We ran DFT (r2SCAN) on TiNbO₂ (R3̄m) and found that its ρ is 6.08 g/cc, its signed distance to the hull of all other phases (positive above) is 53 meV atom⁻¹, its cohesive energy Ec is 6.68 eV/atom and its density of states at the Fermi level is 0.43 per eV per atom.